Task: estimate the DFT-HSE06 result for the (Cl_O + Si_Zr) complex in monoclinic zirconia (space group P21/c) (charge 0, spin 1/2, on the O site with 3 Zr at a mean 2.09 Å, about C1 symmetry, nucleus: Zr with 7 O at 2.07 to 2.27 Å, 3.18 Å from the atom with the most spin) (remark: hardly checked against measurements for such a metal; this charge is never the stable one; much of the isotropic part may be the PAW potential's error; the isotropic part is numerically unsure by about 3 MHz; the orbital term is left out, and may be large; the isotropic part lacks core polarization).
Answer: isotropic component of the ⁹¹Zr hyperfine tensor 32.4 MHz

Task: estimate the DD-PBE0 on HSE06 geometries result for the (F_O + Si_Hf) complex in HfZrO4 (HZO) (space group Pc) (polar orthorhombic phase, Hf and Zr in alternate (001) planes, charge 0, spin 1/2, on the O site with 2 Hf and 1 Zr at a mean 2.11 Å, about C1 symmetry, nucleus: Zr with 7 O at 2.10 to 2.29 Å, 3.3 Å from the atom with the most spin) (remark: this charge is never the stable one; the isotropic part is numerically unsure by about 3 MHz; the isotropic part lacks core polarization).
Answer: isotropic component of the ⁹¹Zr hyperfine tensor -6.18 MHz